amorphous phase of In-Ga-Zn-O with 2:1:2 cation stoichiometry, Ga atom (with a share of the trapped electrons; neighbours O at 1.86, 1.90 and 1.92 Å; nearest metal In at 2.59 Å; 2.45 Å from the defect) at interstitial H (charge -1; as a hydroxyl; nearest metals Zn at 2.3 Å, Ga at 2.5 Å, Ga at 2.5 Å, Zn at 2.6 Å and Zn at 2.8 Å)
functional: LAK on r2SCAN geometries
remark: such values missed their lab check; a learned potential made the glass; metals trap two of the electrons, and in HSE06 such forms are almost never as stable as charge +1
C_Q(⁷¹Ga): -12.4 MHz
asymmetry parameter of the nuclear quadrupole interaction: 0.48

freestanding (011)-oriented HfO₂ thin film 8 cation layers thick, cut from the ferroelectric orthorhombic Pca2_1 phase, polar axis c, at -1.5% biaxial strain, with 1 × (OH⁻ added on the positive face and H⁺ added on the negative face) per 36 Å² cell
functional: r2SCAN on r2SCAN+rVV10 geometries
remark: not checked against measurements; rough, as the bare film leaves this phase
E(products) − E(reactants) per pair of charges put on the faces when the bare slab takes up H₂O: -1.036 eV

clean (100)-oriented TiN surface, surface Ti atom (bonded to 5 N, and to 2 C of the adsorbate; 0.4 Å above the adsorbate-free surface's top heavy atom) beside intact adsorbed 3-hexyne, coverage 0.86 per nm²
functional: r2SCAN ΔSCF on r2SCAN+rVV10 geometries
remark: its lab check passed, but had no case like this; its calibration, in a metal, may not carry over; a bond of the surface opens
Ti 2p3/2 XPS peak position on a Fermi-referenced binding-energy scale calibrated with one measured line: 454.79 eV

gas-phase abstraction Ir(EtCp)(chd) + H → Ir(cyclo[C(CH2CH2)CHCHCHCH])(chd) + H2, chd: 1,3-cyclohexadiene
functional: r2SCAN-D4//ωB97X-D3(BJ)
remark: the same calculation in ωB97M-V missed its lab check on transition metals' reaction enthalpies
H(products) − H(reactants) at 298 K: -27.0 kJ mol⁻¹

GaN(101̄0) facet whose top Ga atoms each carry one OH and whose top N atoms each carry one H, etch step *Ga + *NH2 + HF(g) → *Ga-F + NH3(g) (HF turning NH2 into NH3; once the site has reacted with 1 HF), 0.99 nm² cell
functional: rev-vdW-DF2//r2SCAN+rVV10
remark: not checked against measurements; a higher saddle may lie on the way; the saddle covers only a later part of the step
energy barrier from the adsorbed reactants to the transition state: 1.14 eV
ΔE‡ measured from the separated reactants: 0.45 eV

gas-phase dissociation Ta(iPr)Cl4 → Ta(iPr)Cl3 + Cl
functional: r2SCAN-D4//ωB97X-D3(BJ)
remark: not checked against measurements
ΔE_diss(0 K): 3.97 eV

methyl-terminated OSG (SiCOH) with Me/Si ≈ 0.67 (Si₂₇C₁₈O₄₅H₅₄ cell), reaction Si-O + HF → Si-F + H-O of one molecule with one Si-O bond, at one 1.61 Å bond picked as typical, with the attacked Si bonded to 4 O, and the leaving O to 2 Si at an angle of 145° to the bond
functional: r2SCAN+rVV10
remark: the glass is a bond-switching model; the highest of 2 saddles
ZPE(TS) − ZPE(free gas) − ZPE(empty glass): 0.03 eV

gas-phase dissociative ionization e⁻ + ZrCpH2 → ZrCpH⁺ + H + 2 e⁻
functional: r2SCAN-D4//ωB97X-D3(BJ)
remark: not checked against measurements
thermodynamic energy threshold E_thr at 0 K: 8.88 eV